Calculated properties

Sr2Pd3AgZn4 intermetallic (P-4m2) was studied in r2SCAN, where its CIELAB lightness L* equals 86, its redness (a*) equals -2, its yellowness (b*) equals 12 and its CIELAB chroma equals 12.
the yttrium iridium germanide Y4Ir3Ge (Pmm2) was studied in r2SCAN, where its Fermi-level DOS including spin-orbit effects equals 0.51 per eV per atom.